Computed values

DFT-HSE06 gives a (010) slab of ZnCd4S3Se2 (Cm) (slab thickness = 4.1 Å) an ionization potential (IP) of 6.5 eV. MS-B86bl gives a (110) slab of Ru2AlSi (ruthenium aluminum silicide) (P4/mmm) (slab thickness = 6.2 Å) an E_vac − EF of 4.6 eV.